Q: What does r²SCAN+rVV10 give for amorphous As7Se93 (remark: a learned potential made the glass; this method failed its lab check; its conductivities tend to be low)?
A: The Allen-Feldman thermal conductivity (600 K) is 0.133 W/(m K).

Q: What does r²SCAN+rVV10 give for amorphous (In2O3)0.515(GeO2)0.288(ZnO)0.197 (remark: a learned potential made the glass)?
A: The density is 6.336 g/cm³, the Young's modulus is 100.287 GPa, the mean coordination of the cations is 5.263, the mean bond length is 2.081 Å and the formation energy is -1.760 eV/atom.